polar orthorhombic (Pca21) ZrO2 with Gd on 6.25% of the cation sites and compensating vacancies on 1.56% of the O sites, stress-free, one quasi-random Zr30Gd2O63 cell, single domain, axis 1 the long one and 3 along the polarization as counted from fluorite; DFT (PBEsol) (remark: not checked against measurements); C11 344 GPa; C22 366 GPa; C33 368 GPa; C23 131 GPa; C13 117 GPa; C12 145 GPa
bare, unpassivated (0001) surface of the α polymorph of Al2O3, C atom (bonded to 2 H, N and C; one of 4 alike) of intact adsorbed SiH2(NEt2)2, surface coverage 0.73 nm⁻²; r²SCAN ΔSCF on r²SCAN+rVV10 geometries (remark: its lab check passed, but had no case like this; partly dissociated, with a bond stretched by over 18%); C 1s BE (vs. E_vac of the adsorbate-free surface, one-point calibration to experiment) 290.56 eV
bare Mo(110) versus bare amorphous HfO2, initial uptake of MoCl5 with no inhibitor, under 10 Pa of precursor; transition-state theory on rev-vdW-DF2//r²SCAN+rVV10 (no better than guessing on published processes) (remark: this method missed its lab check on sticking probabilities; first steps on ideal surfaces, not a film's selectivity; one patch of a glass that a learned potential made; this approach missed its lab check on selectivity; uptake on Mo(110) may be too high; uptake on bare HfO2 may be too high); log10 of the uptake rate on Mo(110) over that on bare HfO2 (250 °C) 0.0; log10 of the uptake rate on Mo(110) over that on bare HfO2 (400 °C) 0.0; log10 of the uptake rate on Mo(110) over that on bare HfO2 (550 °C) 0.0
SiBrN(CH3)2* dissociation to N(CH3)2* + SiBr* on Si-terminated TiSi2 (C54) (111); harmonic transition-state theory on rev-vdW-DF2 (remark: this method missed its lab check on barriers); log10 of the rate constant of the forward reaction in s⁻¹ at 200 °C 7.0; log10 of the rate constant of the forward reaction in s⁻¹ at 300 °C 8.0; log10 of the rate constant of the forward reaction in s⁻¹ at 400 °C 8.7
La/F co-doped Hf0.5Zr0.5O2 (antipolar o-phase, Pbca, 12.5% La on cation sites, 6.25% F on anion sites), zero stress, one Hf14Zr14La4O60F4 special quasirandom structure (SQS); HSE06 on r²SCAN+rVV10 geometries (remark: not checked against measurements); calculated band gap (counting any defect levels) 5.49 eV
CH3CH2CH2C adsorbed on Ni/Si-terminated NiSi(010) (axes b < a < c); optB88-vdW//rev-vdW-DF2 (remark: the same calculation in rev-vdW-DF2 missed its lab check); formation energy w.r.t. CH4(g) + H2(g) 2.46 eV
loss of one F atom from adsorbed BHF2 to the Mo(321) surface, leaving BHF* and F*; r²SCAN+rVV10//rev-vdW-DF2 (remark: the same calculation in rev-vdW-DF2 missed its lab check); transition-state energy relative to the adsorbed reactant 0.09 eV; energy of the activated complex relative to the reactant in the gas phase -1.32 eV
low-density a-InGaZnO4 (ρ = 4.75 g/cm³), O atom (bonded to 2 In and 2 Zn; 3.27 Å from the defect) at an O vacancy holding one H (charge +1; as H on metal; the missing O was bonded to 3 In; nearest metals In at 2.0 Å, In at 2.2 Å, In at 2.3 Å, Ga at 3.2 Å and Zn at 3.6 Å); DFT (r2SCAN) (remark: such values missed their lab check; a learned potential made the glass); ¹⁷O quadrupolar coupling constant C_Q -3.04 MHz; asymmetry η_Q of the quadrupole coupling tensor 0.55
POF3 dissociation to PF3 + O on Ir(111) with 2.9 preadsorbed PF3 per nm², periodic surface cell of 1.03 square nanometres; harmonic transition-state theory on rev-vdW-DF2 (remark: this method missed its lab check on clean surfaces' barriers; any barrier to entering the layer is left out); log₁₀ of the reaction probability per gas-surface collision at 300 °C, without blocking by the layer -0.5
α-cristobalite SiO2(101) with 4.9 single silanols per nm², reaction O-Si(SiCl3)Cl2* + H → O-Si(SiCl3)Cl* + HCl (ligand's removal by a hydrogen atom; following O-H* + Si2Cl6 → O-Si(SiCl3)Cl2* + HCl; the grafted Si is bonded to one O of the surface; SiCl3 = trichlorosilyl), 1.63 nm² cell; transition-state theory on RPBE//r²SCAN+rVV10 (remark: not checked against measurements); lg(r/s⁻¹) per free surface site, gas → TS, 1 Torr, 100 °C -1.0; lg(r/s⁻¹) per free surface site, gas → TS, 1 Torr, 200 °C 0.4; lg(r/s⁻¹) per free surface site, gas → TS, 1 Torr, 300 °C 1.3; lg(r/s⁻¹) per free surface site, gas → TS, 1 Torr, 400 °C 1.9
amorphous Ta2O5 network, one H2 molecule, static structure, most stable location in one simulation box, center-to-nearest-atom distance in undisturbed glass: 2.4 Å, shortest contact: H···O 2.21 Å; r²SCAN+rVV10 (remark: a learned potential made the glass); rigid-host harmonic ω_max of the guest 4400 cm^-1; guest harm. vib. freq. (2nd highest, glass fixed) 550 cm^-1; 3rd highest harmonic frequency from the guest-only partial Hessian 400 cm^-1; 4th highest harmonic frequency of the guest (host atoms fixed) 380 cm^-1; 5th highest harmonic frequency of the guest (host atoms fixed) 310 cm^-1; 6th highest harmonic frequency of the guest (host atoms fixed) 220 cm^-1
bare W(110) surface relative to amorphous HfO2 with 6.7 OH nm⁻², initial uptake of ZrCl4 with no inhibitor, under 10 Pa of precursor; transition-state theory on rev-vdW-DF2//r²SCAN+rVV10 (no better than guessing on published processes) (remark: this method missed its lab check on sticking probabilities; first steps on ideal surfaces, not a film's selectivity; one patch of a glass that a learned potential made; this approach missed its lab check on selectivity; uptake on HfO2 may be too high; uptake on W(110) may be too high); log10(R_W(110)/R_HfO2) for uptake at 150 °C 0.0; log10(R_W(110)/R_HfO2) for uptake at 250 °C 0.0; log10(R_W(110)/R_HfO2) for uptake at 350 °C 0.0
Ge(GeH3)F2-GeH3 + F⁻ reaction in water (Ge-Ge cleavage, Ge cluster model), explicit solvation by 3 further H2O, 1 mol dm⁻³ etchant, by an associative mechanism; r²SCAN-D4/SMD//B3LYP-D4 (remark: this method missed its lab check; the change with temperature is unreliable; B3LYP-D4 and ωB97M-V disagree, so the saddle may be misplaced; ωB97M-V's barriers for Ge and SiGe are far above those from measured etch rates); log10 k (Eyring, per bond, k in s⁻¹, 80 °C, 1 M etchant) -6.1
gaseous CuH, name: copper monohydride; ωB97X-D3(BJ); Cu Hirshfeld charge 0.20 e; H Hirshfeld charge -0.20 e
aqueous cleavage of the Sb-O bond of Sb(OH)2-OSb(OH)2 (a cluster model of the native oxide of a III-V compound of Sb) by HF2⁻, explicit solvation by 3 further H2O, 1 mol dm⁻³ etchant, by an associative mechanism; r²SCAN-D4/SMD//B3LYP-D4 (remark: this method missed its lab check); effective activation Gibbs energy at 25 °C (maximum rise above the lowest preceding minimum, reactants included) 23.7 kJ/mol; log10 k (Eyring, per bond, k in s⁻¹, 25 °C, 1 M etchant) 8.6
Zn-doped zincblende Al0.67Sc0.33N (18.8% cation substitution) with charge-compensating vacancies on 6.25% of the N sites, zero stress, one Al23Sc16Zn9N45 special quasirandom structure (SQS); HSE06 on r²SCAN+rVV10 geometries (remark: this method missed its lab check); calculated band gap (counting any defect levels) 2.18 eV